Na2Cu2USe4 (space group C2/m) by r²SCAN → n-type DOS effective mass 8.3 m0, effective DOS Nc (T = 300 K) 6e+20 per cm³, energy offset of the next same-spin conduction band 0.16 eV, mh* 1.4 m0, hole DOS mass mdh 5.1 m0, effective density of states in the valence band at 300 K 2.9e+20 per cm³